Crystal, Case, Theory, Smallest-magnitude principal value of the ¹⁷O hyperfine tensor [MHz], ¹⁷O principal hyperfine coupling constant (middle by magnitude) [MHz], Oxygen-17 hyperfine interaction tensor eigenvalue farthest from zero [MHz], Core-polarization contribution to the ¹⁷O isotropic hyperfine coupling constant [MHz]
baddeleyite-type hafnia, "substitutional tungsten on the hafnium site, charge -1, spin 3/2, about C1 symmetry, nucleus: O with 3 Hf at 2.12 to 2.26 Å and 1 W at 2.22 Å, 2.22 Å from the atom with the most spin", HSE06 hybrid DFT, 0.12, -4.02, -4.89, 1.13
low quartz (silicon dioxide), "pair made of substitutional carbon on the oxygen site and substitutional phosphorus on the silicon site, charge +1, spin 1, about C1 symmetry, nucleus: O with 1 P at 1.53 Å and 1 Si at 1.68 Å, 2.66 Å from the atom with the most spin", HSE06 hybrid DFT, -4.29, -5.91, -17.3, 3.67